Calculated properties

α-cristobalite SiO₂(101) surface with 4.9 single silanol groups/nm², reaction Si-O-H* + AlMe3 → Si-O-AlMe2* + CH4 (next cycle's ligand exchange; following O-H* + SiCl4 → O-SiCl3* + HCl and then O-SiCl3* + H2O → O-SiCl2(OH)* + HCl and then O-SiCl2(OH)* + H2O → O-SiCl(OH)2* + HCl and then O-SiCl(OH)2* + H2O → O-Si(OH)3* + HCl; the grafted Si is bonded to one O of the surface), 1.63 nm² cell
functional: transition-state theory on HSE06-D3(BJ)//r2SCAN+rVV10 with a ωB97M-V cluster correction
remark: r2SCAN+rVV10 missed its lab check on barriers
log10 of the rate of crossing the barrier in s⁻¹ (from the gas at 1 Torr, per free site, 400 °C): 4.5
log10 of the rate constant of crossing the barrier in s⁻¹ (from the adsorbed state, 100 °C): 5.8
log10 of the rate constant of crossing the barrier in s⁻¹ (from the adsorbed state, 200 °C): 7.4
log10 of the rate constant of crossing the barrier in s⁻¹ (from the adsorbed state, 300 °C): 8.4
log10 of the rate constant of crossing the barrier in s⁻¹ (from the adsorbed state, 400 °C): 9.1